We ran PBE0-D3(BJ)//ωB97X-D3(BJ) on the gas-phase dissociative ionization e⁻ + Al(iPr)Cl2 → Al(iPr)Cl + Cl⁺ + 2 e⁻ (remark: not checked against measurements) and found that its thermodynamic threshold energy at 0 K is 17.90 eV. When an In atom (with a share of the trapped electrons; neighbours O at 2.12, 2.15 and 2.23 Å; nearest metal Ga at 2.67 Å; 1.44 Å from the defect) at an O vacancy (charge 0; the missing O was bonded to 2 In, 1 Ga and 1 Zn; nearest metals In at 1.4 Å, Ga at 1.6 Å, In at 2.5 Å, Zn at 2.6 Å and Ga at 3.7 Å) in amorphous In-Ga-Zn oxide (In:Ga:Zn = 1:3:2) is calculated with DFT (r2SCAN) (remark: not checked against measurements; a learned potential made the glass; with the core hole its sign may differ), the In 1s XPS binding energy shift (initial-state approximation) referenced to the mean of all In sites in the defect-free film is 0.53 eV and the initial-state indium 1s core-electron binding energy minus that of the same atom without the defect is 0.20 eV. We ran PBE0-D3(BJ)/SMD//B3LYP-D4 with no outer waters on the aqueous equilibrium [VF5(OH)]⁻ + HF ⇌ [VF6]⁻ + H2O (remark: not checked against measurements, and ωB97M-V/SMD's mean absolute error on binding constants is 8.1 log units) and found that its base-10 logarithm of the equilibrium constant at 25 °C is 4.0. We ran DFT (r2SCAN) on Zn-doped Σ3 (112)[1-10] symmetric tilt grain boundary in bcc Mo (substitutional at the most compressed Mo site, one solute per 0.73 nm²) (remark: this method missed its lab check) and found that its energy change on moving the solute from a substitutional site in bulk Mo to the segregation site is 0.08 eV.